First-principles data

compound; space group; system; theory; remark; result
O vacancy in the near-interface region of amorphous Al2O3 on (001)-oriented bixbyite In2O3; -; 1.1 Å from interface 2 in a-Al2O3, coordinated by 3 Al and 1 In; DFT-HSE06; one site in one model; "total spin magnetic moment (q = 0) 0.00 μB; shortest distance between neighboring atoms across the vacancy, Al-In, charge state 0 3.18 Å"
α-quartz germanium oxide; P3_121; (Si_Ge + Y_Ge) complex, charge -1, atom: Si with 4 O at 1.58 to 1.65 Å, part of the defect; r²SCAN ΔSCF; "such values missed their lab check; the frozen core may make Si's shifts 10 to 20% too large"; "Si 2p BE shift referenced to the silicon-on-germanium defect with charge 0 -1.19 eV; Si 2p BE shift due to initial-state effects, relative to the Si-on-Ge defect at q = 0 -1.16 eV; final-state component of the Si 2p CLS (vs. Si_Ge with q = 0) -0.03 eV"
elemental silicon-I; -; (Te_Si + O_i) complex, charge +1, spin 1/2, about Cs symmetry, nucleus: O with 2 Si at 1.60 to 1.63 Å, part of the defect, 4.02 Å from the atom with the most spin; r²SCAN on HSE06 geometries; probably depends on the cell's size; "electric quadrupole interaction constant eQV_zz/h of O-17 -5.03 MHz; N↑ − N↓ in the atom's Voronoi cell 0.005 electrons"
ferroelectric LN; R3c; Fe_Li defect; DFT-HSE06; "less sure for a partly filled d or f shell; the host's gap is unsure; this method missed its lab check"; "double donor level (2+/1+) above Ev 3.18 eV; double donor level (2+/1+) below Ec 1.95 eV"
free-standing Hf0.5Zr0.5O2 slab (parent phase: antipolar orthorhombic Pbca, orientation: (001), cation layers: 6); -; hkl for a, b, c = 10.0, 5.2, 5.1 Å, Hf and Zr on alternating planes, no adsorbates, 2 Y_Hf and 1 V_O in each 53 Å² surface cell, dopants in the first subsurface cation layer; r²SCAN+rVV10; "this method missed its lab check; includes a lasting rearrangement of the host; includes a rearrangement of a face with the dopants in the middle"; segregation energy relative to the middle of the film (negative = favorable) -0.531 eV per Y
surface reaction CH3CH2I_ads → CH3CHI_ads + H_ads on Ir(111) with 7.8 × 10¹⁴ cm⁻² of preadsorbed Cl; -; supercell area of 1.03 nm²; rev-vdW-DF2; "the barrier may be too high, as the path starts above the reactants' lowest state; the layer rearranges into a higher form than its reference, and a lower one may exist; the search may have missed a lower arrangement of the layer"; "length of the breaking C-H bond in the transition state 1.48 Å; magnitude of the imaginary frequency at the transition state in the rigid-slab approximation 734 cm-1; q_ads(TS), net Bader charge 0.42 e; zero-point energy contribution to the forward activation barrier -0.15 eV"
Mo substitution for Ni at the (101) TB in MnP-type NiSi; -; 1 solute atom per 1.01 nm²; RPBE; "not checked against measurements; the fracture surfaces are metastable"; Rice-Wang change in cleavage work per impurity atom (negative when embrittling), impurity at its minimum-energy site on either cleaved surface -1.14 eV
pristine GaN (10-10) facet; -; "surface Ga atom (bonded to 4 N, and to Ga of the adsorbate; 1.1 Å below the adsorbate-free surface's top heavy atom) beside reacted GaMe3 (split into CH3Ga (on Ga and N) and 2 × CH3 (on Ga)), θ = 1.01 nm⁻²"; r²SCAN on r²SCAN+rVV10 geometries; other products may be lower; "ground-state Bader charge of Ga 1.58 e; Bader atomic charge q(Ga) in the core-hole final state, hole charge counted 1.90 e"
near-interface O vacancy in HfO2/Ge(001); -; in amorphous HfO2, 5.7 Å from interface 1 (HfO2 on the top Ge(001) surface), site bonded to 3 Hf; TASK; "one site in one model; shallow levels aren't counted; a lower structure may be missing"; charge state of lowest formation energy over the whole Ge band gap 2 e
bare (-111) surface of monoclinic HfO2; -; "band of the Hf-F stretch of F bonded to Hf and Mo (mixed with the symmetric Mo-F stretch of F bonded to Hf and Mo; the highest in wavenumber of 3 such; one mode per cell) at the reacting site after the step MoF6 → MoF5* + F*, 1.3 nm² surface cell"; DFT-PBEsol; "other bonds also changed, which the equation doesn't show; the product may have lower forms"; avg. bond length (stretching bonds) 2.109 Å
a Si vacancy near the interface of Si4O5N2 on Si(001); -; 5.1 Å into the Si from interface 1, at a site bonded to 4 Si, Fermi level at the VBM of Si, against Si; DFT-r2SCAN; "one site in one model; not checked against measurements"; "E_f (q = -1) 3.33 eV; E_f (q = -2) 4.35 eV"
amorphous indium gallium oxide with an atomic In:Ga ratio of 1:2; -; Ga atom (bonded to 4 O at 1.84 to 1.89 Å) (the higher in coupling of 2 such), pristine, quenched model 4; r²SCAN with semicore states; "such values missed their lab check; a learned potential made the glass"; ⁷¹Ga quadrupole coupling C_Q (eQV_zz/h) 25.1 MHz
rocksalt magnesia; -; (Sc_Mg + V_Mg) complex, charge +1, spin 1, about C2v symmetry, nucleus: O with 6 Mg at 2.08 to 2.14 Å, 2.94 Å from the atom with the most spin, mean of 4 alike; DFT-HSE06; HSE06, which gave the structure, may spread the hole too far; Np↑ − Np↓ in the atom's PAW sphere 0.025 electrons
interstitial O near the interface of amorphous HfO2 on amorphous In2O3; -; 6.9 Å into the amorphous In2O3 from interface 1, bonded to 2 O at charge +2, bonded to 4 In at charge -2; DFT-r2SCAN; "one site in one model; the glass itself may hold the carrier; its depth differs with its charge; the same calculation in HSE06 missed its lab check"; "trap energy ET − EV for the +2/0 transition, with respect to the a-In2O3 valence band 0.58 eV; trap energy ET − EV for the 0/-2 transition, with respect to the a-In2O3 valence band 1.04 eV"
rutile SnO2; P42/mnm; Ca on Sn's site, net spin 2 μB at charge 0 and 1 μB at charge -1; DFT-HSE06; "the carrier changes its orbital on the way; from an extrapolated curve; such barriers missed their lab check, and real ones can be far lower"; "classical barrier to electron trapping by the defect in charge state 0, from configuration-coordinate curves 0.09 eV; Marcus barrier for electron capture in charge state 0 0.16 eV; Eb,p (classical, CC diagram, q = -1 before capture) 0.01 eV; Marcus-theory energy barrier to hole capture, initial charge -1 0.01 eV"
hydrolysis of Si(CH3)3-OSi(OH)3 at the Si-O bond by H2O with H3PO4 as helper, in water (cluster model of a silylated oxide or low-k film); -; with 3 extra water molecules treated explicitly, 1 mol L⁻¹ etchant, direct pathway involving no adduct; ωB97M-V/C-PCM//B3LYP-D4; this method missed its lab check; Gibbs free energy of the reactant complex relative to the separated reactants at 25 °C 24.2 kJ mol⁻¹